Simulation summary

Fe6GaGe (P-6m2) / WC / DOS near EF (about ±0.2 eV): 0.616 states/eV per atom / spin polarization near EF: -23.42 % / highest spin moment of any atom: 2.190 Bohr magnetons
Au3MoTe4 (P-43m) / mBEEF / DOS near EF (about ±0.2 eV): 0.315 states/eV per atom / spin polarization near EF: 100 % / highest spin moment of any atom: 1.019 Bohr magnetons
Y2Co5P2 (P4/mmm) / DFT (PBEsol) / DOS near EF (about ±0.2 eV): 0.645 states/eV per atom / spin polarization near EF: -29.46 % / highest spin moment of any atom: 0.439 Bohr magnetons / E_MCA (positive: easy axis, negative: easy plane): -0.023 meV/atom / E_MCA/V (easy axis positive): -0.278 MJ/m³ / orbital magnetic moment of the most magnetic element: 0.008 Bohr magnetons
IrNiPd4 (Amm2), biaxial ε∥ = -1.5%, (001) plane / DFT (r2SCAN) (remark: doubtful: the run may have ended in a false, metastable or unconverged electronic or spin state) / DOS near EF (about ±0.2 eV): 1.371 states/eV per atom / spin polarization near EF: -47.56 % / highest spin moment of any atom: 1.070 Bohr magnetons
Ag3Co4 (R-3m) / BEEF-vdW / DOS near EF (about ±0.2 eV): 0.637 states/eV per atom / spin polarization near EF: -55.06 % / highest spin moment of any atom: 1.747 Bohr magnetons
Au2Ti (I4/mmm), biaxial ε∥ = +0.75%, (110) plane / DFT (r2SCAN) / DOS near EF (about ±0.2 eV): 0.460 states/eV per atom / average vF: 3.354 10⁵ m/s / spin polarization near EF: 44.65 % / highest spin moment of any atom: 0.463 Bohr magnetons / strain energy Es: 1.822 meV/atom / mean in-plane stress (negative in compression): 2.423 GPa
Al2PtTi6 (P-62m), at the lattice parameters of Hf6PtAl2 / DFT (r2SCAN) / DOS near EF (about ±0.2 eV): 1.123 states/eV per atom
CaPuO4 (R-3m) / WC (remark: doubtful) / DOS near EF (about ±0.2 eV): 0.836 states/eV per atom / spin polarization near EF: 100 %